Calculated properties

Q: What does r2SCAN+rVV10 with independent particles and HSE06's gap give for GaInHgSe2 [Pmn21, orthorhombic]?
A: The ε∞ (IPA) is 7.92, the spread of the absorption onset energy E_onset between polarisations is 0.72 eV, the photovoltaic efficiency limit for an absorber thickness of 500 nm is 24.4 % and the α(589 nm) is 1.98 per μm.